Simulation summary

Ru(CO)5 adsorbed on Ru(0001) with an O precoverage of 10.1 nm⁻², 1.59 nm² cell
functional: optB88-vdW//rev-vdW-DF2
remark: the same calculation in rev-vdW-DF2 missed its lab check on clean surfaces; an adsorbed state may be short-lived; a ligand is bound by another atom than usual; it may split as it lands
change in adsorption energy from the clean surface (positive if weaker): 2.15 eV